Simulation summary

monoclinic gallium oxide, vacancy on the O sublattice (VO), charge +1, spin 1/2, on the O site with 3 Ga at a mean 1.91 Å, about Cs symmetry, nucleus: O with 3 Ga at 1.84 to 1.95 Å, 1.84 Å from the atom with the most spin, mean of 2 alike by r2SCAN on HSE06 geometries (remark: this charge is never the stable one; in a test radical the isotropic part was over 25% off the all-electron value) -> Fermi contact hyperfine coupling a_iso of ¹⁷O -47.3 MHz, anisotropic part b of the ¹⁷O hyperfine interaction (A∥ = a_iso + 2b) -9.98 MHz
gaseous IrF2Cl2, name: dichlorodifluoroiridium by binary-encounter-Bethe (BEB) theory on Hartree-Fock orbitals with an ωB97M-V threshold (remark: not checked against measurements; its ionization threshold is unsure; Hartree-Fock's electronic state may differ from DFT's) -> electron-impact total ionization cross section (TICS) at 100 eV 11.3 Å², electron-impact total ionization cross section (TICS) at 200 eV 9.54 Å², electron-impact total ionization cross section (TICS) at 500 eV 5.93 Å², electron-impact total ionization cross section (TICS) at 1000 eV 3.69 Å²
H-covered Si(110), reaction GeCl4(g) + H* → GeCl3* + HCl(g) (exchange with a surface group; the two bonds swap partners) at a surface Si atom, 1.25 nm² cell by r2SCAN+rVV10 -> zero-point correction to the barrier height measured from the adsorbed reactants -0.11 eV, ΔZPE (separated reactants → transition state) -0.09 eV, zero-point energy correction to the adsorption energy before reaction 0.01 eV, ZPE correction to the reaction energy from separated reactants to separated products -0.04 eV
RuAl [Pm-3m], Re on Al's site by r2SCAN + defect scattering theory (remark: not checked against measurements) -> specific residual resistivity (dilute limit) 5.31 μΩ cm per at.%
gas-phase dissociative electron attachment e⁻ + Si(NEt2)(OMe)3 → Si(NEt2)(OMe)2⁻ + OCH3 by ωB97M-V//ωB97X-D3(BJ) (remark: not checked against measurements) -> 0 K thermochemical limit for the reaction 3.87 eV
Cl segregated to the Σ11 (113)[11̄0] symmetric tilt GB in face-centred cubic Rh, taking the place of rhodium atoms, 8.35 solute atoms per square nanometre by r2SCAN + Landauer transport (remark: this method missed its lab check on pure metals' clean boundaries) -> ΔγGB (specific resistance change from the clean GB) 0.365 fΩ m², resistance-area product 0.559 fΩ m², mean electron reflection probability 56.9 %, Landauer conductance per unit area 1.017 ×10¹⁵ S/m²
bare (111)-oriented copper surface, surface Cu atom (bonded to 9 Cu, and to Br and Hf of the adsorbate; 0.1 Å above the adsorbate-free surface's top heavy atom; one of 2 alike) beside intact adsorbed HfBr4, 1.14 nm⁻² coverage by r2SCAN ΔSCF on r2SCAN+rVV10 geometries (remark: its lab check passed, but had no case like this) -> Cu 2p3/2 core-level binding energy (CLBE, Fermi-level reference, aligned to one measured peak) 932.62 eV, binding energy offset of the copper 2p3/2 photoemission peak from the substrate's own peak -0.18 eV, initial-state component of the Cu 2p3/2 binding energy shift with respect to the substrate line -0.24 eV, core-hole screening contribution to the Cu 2p3/2 BE shift relative to the substrate signal 0.06 eV
4H-silicon carbide, Ti-vacancy pair (TiSi–VSi), 4H polytype, charge -3, spin 1/2, on the hexagonal site of Si and the quasi-cubic site of Si, about C1 symmetry, nucleus: Si with 4 C at 1.83 to 1.90 Å, 1.83 Å from the atom with the most spin by PBEsol on HSE06 geometries -> net spin within the atom's Voronoi cell 0.009 electrons
Ti(OiPr)4 adsorbed on bare bixbyite In2O3(111), intact molecule, surface coverage 0.56 nm^-2 by RPBE-D3//r2SCAN+rVV10 (remark: not checked against measurements) -> adsorption energy E_ads (negative = exothermic) -2.12 eV
GaN (P63mc) with Ge on 6.25% of the N sites (2.7×10²¹ cm⁻³), periodic array of neutral dopants, at the undoped r2SCAN lattice, no spin-orbit coupling by r2SCAN meta-GGA (remark: not checked against measurements; the valence band edge is ill-defined) -> calculated mean energy of the second-lowest majority-spin impurity band in the gap (above the valence band edge) 0.88 eV, calculated bottom of the second-lowest majority-spin impurity band in the gap (above the valence band edge) 0.58 eV, calculated top of the second-lowest majority-spin impurity band in the gap (above the valence band edge) 1.92 eV, filling of the second-lowest majority-spin impurity band in the gap 97 %, share on Ge of the second-lowest majority-spin impurity band in the gap 31 %, neighbor-atom character around Ge of the second-lowest in-gap impurity band in the majority-spin channel 26 %
quartz (silica) [P3₂21, No. 154], Hf-vacancy pair (HfSi–VO), total spin moment of 0 μB in the 0 charge state and 1 μB in the -1 charge state by DD-r2SCAN (remark: the same atoms are lower as another defect) -> mass-weighted lattice relaxation ΔQ between the 0 and -1 charge states 2.34 amu^½ Å, largest single-atom relaxation between charge states 0 and -1 0.20 Å
reaction between adsorbed cyclopentadienyl and an adsorbed oxygen atom on cobalt (0001) giving cyclo[CCHCHCHCH] and OH (both adsorbed) by harmonic transition-state theory on r2SCAN+rVV10//rev-vdW-DF2 (remark: the same calculation in rev-vdW-DF2 missed its lab check on barriers) -> common logarithm of the rate constant of the forward reaction in s⁻¹ per site, at 200 °C and unit coverages 1.5, common logarithm of the rate constant of the forward reaction in s⁻¹ per site, at 300 °C and unit coverages 3.5, common logarithm of the rate constant of the forward reaction in s⁻¹ per site, at 400 °C and unit coverages 5.0, log10 of the reverse rate coefficient in s⁻¹ per surface site at 300 °C, for unit coverages of the reacting species 10.0
reaction Co(CH2CHCH2)* → Co* + CH2CHCH2* on Co/Si-terminated CoSi(100) precovered with 15.4 Si per nm², 1.17 nm² surface supercell by harmonic transition-state theory on r2SCAN+rVV10//rev-vdW-DF2 (remark: the same calculation in rev-vdW-DF2 missed its lab check on clean surfaces' barriers; the surface itself rearranges; the layer rearranges into a higher form than its reference, and a lower one may exist; the energy of spin polarization is rev-vdW-DF2's; the slab's lower magnetic state isn't used) -> log₁₀ of the forward rate constant kf (s⁻¹) at 200 °C 2.5, log₁₀ of the forward rate constant kf (s⁻¹) at 300 °C 4.4, log₁₀ of the forward rate constant kf (s⁻¹) at 400 °C 5.7, log10 of the reverse rate coefficient in s⁻¹ per surface site at 300 °C, for unit coverages of the reacting species -6.6
interstitial B at the coincidence interface of C54 TiSi2(001) with Ta-terminated WC-type TaN(0001), most stable interstitial site, one solute atom per 1.38 nm², matched at 7:19 surface cells, rotated by 4.2°, TaN strained by -1.2% and -1.8%, with a the shortest axis and c the longest by r2SCAN meta-GGA (remark: not checked against measurements; an idealized interface, with no sites tried inside the TaN; the host has moments that may be an artifact) -> ΔE_seg (bulk interstitial reference in TiSi₂, negative = segregation favored) -1.02 eV
gas-phase dissociation ZrF4(NHMe2)⁻ → ZrF3(NHMe2) + F⁻ by ωB97M-V//ωB97X-D3(BJ) (remark: not checked against measurements; the ion is at best metastable; a dipole-bound anion wouldn't show in this basis) -> energy of dissociation at 0 K 3.32 eV
gaseous Co(CH3)Cl by ωB97M-V//ωB97X-D3(BJ) -> spin multiplicity of the ground state 4
As1 In4 P3 [P4̄3m, No. 215], interstitial Mg (Mgᵢ), ordered alloy, chemical potentials referenced to the elemental phases by r2SCAN+rVV10 with HSE06 band edges (remark: a lower state may be missing; not checked against measurements) -> defect formation enthalpy with the Fermi energy at midgap -0.05 eV, equilibrium charge state for a mid-gap Fermi level 2 e
Lu-substituted wurtzite GaN (33.3% cation-site substitution), unstressed, disorder represented by a single Ga₃₂Lu₁₆N₄₈ quasirandom cell by r2SCAN+rVV10 -> ρ 7.680 g/cm3, effective polar phonon frequency normal to the c axis 511 cm^-1, effective frequency of polar phonons polarized along c 441 cm^-1
W replacing Si at the (113) twin boundary in C54-phase TiSi₂, substitution at the Si position 0.5 Å out of the GB plane, 1 solute/0.72 nm², a-axis shortest, c-axis longest by r2SCAN meta-GGA (remark: not checked against measurements) -> bulk-to-segregation-site energy difference for the solute, substitutional in bulk TiSi₂ as reference (negative = exothermic segregation) -1.24 eV
Mo(C₆H₆)(CO)₂(ads) → Mo(C₆H₆)(CO)(ads) + CO(ads) on Mo(110) by RPBE//rev-vdW-DF2 (remark: this method puts whole depositions too far uphill; close to its periodic image, so may depend on the cell's size) -> reaction energy E_rxn, non-interacting separate adsorbates 0.29 eV
bare Ru(0001), HfCl4 adsorbed on a full inhibitor layer of methanesulfonic acid (bound by MeSO3H → CH3SO3* + ½ H2; 5.7 per nm²), less one molecule per cell,, 1.57 nm² cell, gas at 10 Pa by transition-state theory on r2SCAN+rVV10 (remark: not checked against measurements; a better pose may have been missed; the inhibitors move aside, over an unknown barrier; with estimated vibrations) -> log10 of the equilibrium fractional coverage by the intact molecule at 250 °C, ignoring reactions -0.4
gaseous ScF2, name: scandium difluoride by CCSD(T)//ωB97X-D3(BJ) -> adiabatic ionization potential 7.03 eV
pair of neutral Ti and Te atoms in vacuum, lowest electronic state found, unrestricted calculation by scalar-relativistic r2SCAN -> N↑ − N↓ at 0.25 Å separation 2, N↑ − N↓ at 0.3 Å separation 2, N↑ − N↓ at 0.35 Å separation 0.00, N↑ − N↓ at 0.45 Å separation 2, N↑ − N↓ at 0.5 Å separation 0.00, N↑ − N↓ at 0.6 Å separation 0.00
180° domain wall on (010) in polar orthorhombic (Pca21) Zr₀.₉₁₁Si₀.₀₈₉O₂, tetragonal distortion of opposite sign in the two domains, polar layers at the same height, Pbca locally, 1 random configuration, cell size 168 sites by r2SCAN on r2SCAN+rVV10 geometries (remark: not checked against measurements; a lower form on the path isn't counted) -> domain wall energy density 66 mJ/m²
free-standing ZrO₂ slab (parent phase: polar orthorhombic Pca21, orientation: (001), cation layers: 6), bulk polarization along c, pristine surfaces, named by the polarization of the unrelaxed slab by r2SCAN+rVV10 (remark: not checked against measurements; the film left that phase as it relaxed, and what it became depends on the search) -> average cation Bader charge in cation layer 1 (counted from the positive polar surface) 2.60 e, average cation Bader charge in cation layer 2 (counted from the positive polar surface) 2.66 e, average cation Bader charge in cation layer 3 (counted from the positive polar surface) 2.67 e, average cation Bader charge in cation layer 4 (counted from the positive polar surface) 2.67 e, average cation Bader charge in cation layer 5 (counted from the positive polar surface) 2.66 e, average cation Bader charge in cation layer 6 (counted from the positive polar surface) 2.60 e
the gas-phase dissociative ionization e⁻ + RuBr2(CO)4 → RuBr2(CO)3⁺ + CO + 2 e⁻ by ωB97M-V//ωB97X-D3(BJ) (remark: not checked against measurements) -> 0 K thermochemical limit for the reaction 10.09 eV
gas-phase dissociative ionization e⁻ + Zr(iPr)Cl3 → Zr(iPr)Cl2⁺ + Cl + 2 e⁻ by B2GP-PLYP-D3(BJ)//ωB97X-D3(BJ) (remark: not checked against measurements) -> 0 K thermochemical limit for the reaction 11.64 eV
gas-phase reaction RuO4 + SiH3NHSiH3 → RuO3(N(SiH3)2)(OH), second reactant: a molecular model of an imide bridge; surface modeled: silicon nitride by transition-state theory with Eckart tunneling on r2SCAN-D4//ωB97X-D3(BJ) (remark: not checked against measurements; spin-contaminated; part of the path wasn't followed, so the barrier may be higher) -> common logarithm of the high-pressure limiting rate coefficient in cm³ molecule⁻¹ s⁻¹ at 100 °C -29.7, common logarithm of the high-pressure limiting rate coefficient in cm³ molecule⁻¹ s⁻¹ at 200 °C -26.5, common logarithm of the high-pressure limiting rate coefficient in cm³ molecule⁻¹ s⁻¹ at 300 °C -24.4, common logarithm of the high-pressure limiting rate coefficient in cm³ molecule⁻¹ s⁻¹ at 400 °C -22.8
2L α-In₂Se₃ (AbBcA/BaCcB, tetrahedral sides outward), at 2 GPa vertical pressure, sites listed from the bottom up, capitals for anions by DFT-LDA (remark: not checked against measurements; a layer's own planes slip at some shifts, so it may keep its form only by symmetry) -> valence-band maximum (VBM) vs. vacuum above the slab -4.920 eV, conduction band edge Ec relative to the vacuum level on the upper side -4.609 eV
germanium [Fd3̄m, No. 227], interstitial Cu at the (111) extrinsic stacking fault, net charge +1 e by r2SCAN (VASP) -> net Bader charge on Cu at the most stable site in or next to the fault 0.1 e, minimum Cu–Ge separation for the most stable site at or adjacent to the fault 2.450 Å, copper Bader net charge away from the fault (bulk-like site) 0.1 e, d_min(Cu–Ge) far from the fault 2.448 Å
Ge (Fd-3m) with B on 0.463% of the Ge sites (2.0×10²⁰ cm⁻³), periodic array of neutral dopants, at the undoped r2SCAN lattice, no spin-orbit coupling, conduction band edge taken at L by TASK on r2SCAN geometries (remark: not checked against measurements) -> host-core-aligned shift of the valence band maximum (VBM) with doping 0.020 eV, unfolded weight at the valence band edge Ev 100 %, B-projected weight of the valence-band edge 0.4 %, energy shift of the bottom of the conduction band on doping, with the cores of the host atoms lined up 0.008 eV, fraction of spectral weight preserved at the conduction band edge 100 %, percentage contribution of boron to the conduction band minimum (CBM) 0.3 %
gaseous GeF4(py)⁻, doublet, anion of: tetrafluoro(pyridine)germanium by ωB97X-D3(BJ) -> E_ZPE 2.682 eV